Computed values

r²SCAN-L predicts that ordered Pt$_{3}$Si$_{1.5}$Ge$_{0.5}$ (space group C2/m, monoclinic) has a N(E) within ~0.4 eV of E$_{F}$ of 0.344 states/eV per atom.

r²SCAN predicts that intermetallic Na$_{2}$Pd$_{3}$ (space group C2/m, monoclinic) has a N(E) within ~0.4 eV of E$_{F}$ of 0.560 states/eV per atom.

rev-vdW-DF2 predicts that Y$_{6}$C$_{3}$SeS$_{2}$ (space group C2/m, monoclinic) has a N(E) within ~0.4 eV of E$_{F}$ of 0.158 states/eV per atom.

GGA-PBEsol predicts that RbAg3Mg4Sb4 (space group I4mm) has a N(E) within ~0.4 eV of E$_{F}$ of 0.219 states/eV per atom and a Γ-point frequency of the computational cell's topmost phonon branch of 316.3 cm⁻¹.